Calculated properties

In the lab, SiO2 (amorphous) shows a mean surface energy of 0.259 J/m² (296 K, heat of solution). alpha-cristobalite SiO₂(001) surface (d_slab = 7.0 Å) was studied in MACE-MPA-0 (machine-learned potential), where its surface energy γ equals 1.91 J/m².
Within LDA, HgCd₂S₂Se(010) surface (No. 8) (d_slab = 8.3 Å) is found to have a surface energy γ of 0.42 J/m².
Within PBE, the (101̄0) surface plane of scandium niobium indium carbide ScNbInC (No. 186) (d_slab = 5.6 Å) is found to have a surface energy γ of 1.88 J/m².
Within PET-OMat-S (machine-learned potential), CrTi₃CN₃(010) surface (No. 8) (d_slab = 7.5 Å) is found to have a surface energy γ of 2.52 J/m².
The (11-20) surface of CdZnSSe (R3m) (8.2 Å film) was studied in PBEsol+D3(BJ) (remark: doubtful: it includes the strain energy of another functional's geometry), where its surface energy γ equals 0.50 J/m².
GeSiCSn(112̄0) surface (No. 160) (d_slab = 9.3 Å) was studied in BLYP (remark: doubtful: it includes the strain energy of another functional's geometry), where its surface energy γ equals 0.89 J/m².
The (010) surface of NaAgCo2O4 (C2/m) (4.3 Å film) was studied in r²SCAN (remark: doubtful: it includes the strain energy of another functional's geometry), where its surface energy γ equals 1.80 J/m².
The (010) surface plane of palladium nickel silicide PdNiSi₂ (No. 26) (d_slab = 5.8 Å) was studied in PET-OMat-S (machine-learned potential), where its surface energy γ equals 1.54 J/m².
Within rVV10, the (100) surface plane of hafnium germanide Hf₃Ge₂ (No. 127) (d_slab = 3.5 Å) (remark: doubtful: it includes the strain energy of another functional's geometry) is found to have a surface energy γ of 2.19 J/m².
ordered Ga₀.₆Al₀.₄As(100) surface (No. 44) (d_slab = 8.1 Å) was studied in PBEsol+D3(BJ) (remark: doubtful: it includes the strain energy of another functional's geometry), where its surface energy γ equals 0.98 J/m².
Al₂CTe(112̄0) surface (No. 160) (d_slab = 5.4 Å) was studied in r2SCAN+SOC (remark: doubtful: it includes the strain energy of another functional's geometry), where its surface energy γ equals 0.74 J/m².
Within PBE, RuTeSe(010) surface (No. 31) (d_slab = 18.5 Å) (remark: doubtful: it includes the strain energy of another functional's geometry) is found to have a surface energy γ of 0.97 J/m².
The (010) surface plane of iron nickel boride FeNiB₂ (No. 38) (d_slab = 8.8 Å) was studied in PBE, where its surface energy γ equals 2.86 J/m².
Within r²SCAN, the (110) surface plane of Li-In compound Li₃In (No. 225) (d_slab = 4.7 Å) (remark: doubtful: it includes the strain energy of another functional's geometry) is found to have a surface energy γ of 0.58 J/m².
Within PBE, Hf₅CN₄(001) surface (No. 87) (d_slab = 6.8 Å) is found to have a surface energy γ of 1.53 J/m².
Within EAM (force field), Re(0001) surface (No. 194) (d_slab = 4.5 Å) is found to have a surface energy γ of 2.22 J/m².
The (010) surface of Al4PAs2Sb (Cm) (8.1 Å film) was studied in PBEsol, where its surface energy γ equals 0.73 J/m².
Within PET-OMat-S (machine-learned potential), the (001) surface plane of wulfenite (MoPbO₄) (No. 88) (d_slab = 12.0 Å) is found to have a surface energy γ of 0.19 J/m².
The (110) surface plane of indium nitride InN (No. 216) (d_slab = 3.5 Å) was studied in PBE (remark: doubtful: it includes the strain energy of another functional's geometry), where its surface energy γ equals 1.11 J/m².
The (110) surface plane of Zr-Cd compound ZrCd₂ (No. 139) (d_slab = 8.8 Å) was studied in PET-OMat-S (machine-learned potential), where its surface energy γ equals 1.08 J/m².
The (010) surface plane of nickel silicide NiSi (No. 59) (d_slab = 14.6 Å) was studied in r²SCAN, where its surface energy γ equals 1.77 J/m².
cubic AlP(110) surface (d_slab = 5.8 Å) was studied in PBE (remark: doubtful: it includes the strain energy of another functional's geometry), where its surface energy γ equals 0.96 J/m².
The (100) surface of Fe2CoNi (I4/mmm) (7.3 Å film) was studied in SevenNet-l3i5 (machine-learned potential), where its surface energy γ equals 2.73 J/m².
The (010) surface of SnSi2CGe2 (Imm2) (3.9 Å film) was studied in PBE, where its surface energy γ equals 0.69 J/m².